[PBEsol on HSE06 bands + spin-orbit coupling] orthorhombic Sc2S2Se [Immm, orthorhombic], ε_[001] = -1%, uniaxial: electron mobility (directional average, 300 K) = 83.09 cm²/(V s), electron mobility μe in the loading direction at T = 300 K = 69.34 cm²/(V s), μn (⊥ stress, avg., 300 K) = 89.97 cm²/(V s), hole mobility μh at 300 K (averaged over directions) = 96.44 cm²/(V s), hole mobility along the stress direction at 300 K = 84.15 cm²/(V s), 300 K mobility of holes averaged over directions perpendicular to the stress = 102.6 cm²/(V s)
[PET-MAD-S 1.6 (machine-learned potential)] tetragonal Ru2Al3 [I4/mmm, tetragonal]: lowest zone-center optical phonon frequency (negative if imaginary) = 152.9 cm-1
[AM05] trigonal Hf2TaNbN4 [P3m1, trigonal] (remark: doubtful: it includes the strain energy of another functional's geometry): formation energy per atom = -1.46 eV atom⁻¹
[DFT-HSE06] tetragonal MoTi5N6 [P4/mmm, tetragonal]: electronic DOS in a window of about ±0.4 eV centered on the Fermi energy = 0.373 states/eV per atom
[DFT-HSE06] monoclinic AuZrAsO5 [C2/c, monoclinic]: theoretical minimum direct band gap = 3.607 eV
[HISS] tetragonal YScSbAsO8 [I-4m2, tetragonal]: theoretical band-gap energy = 6.02 eV
[vdW-DF3-opt2] orthorhombic Mg2LaYPd2Si4 [C222, orthorhombic]: formation energy per atom = -0.75 eV atom⁻¹
[DFT-r2SCAN] monoclinic ZrTeSeCl2 [Cm, monoclinic] (remark: doubtful: it includes the strain energy of another functional's geometry): formation energy per atom = -1.44 eV atom⁻¹
[AM05] rhombohedral CdZnS2 [R3m, rhombohedral]: theoretical minimum direct band gap = 1.555 eV
[DFT (LDA)] chalcopyrite magnesium silicon arsenide [I-42d, tetragonal], biaxially strained by +1.5% in the (001) plane: V/N = 23.0 Å3/atom
[DFT-r2SCAN] CaZnSn [P63mc], at 0.5 GPa (remark: without LO-TO splitting): highest optical phonon frequency at Γ = 227 cm-1
[DFT-HSE06] rhombohedral CsSnP [R3m, rhombohedral]: theoretical band-gap energy = 1.03 eV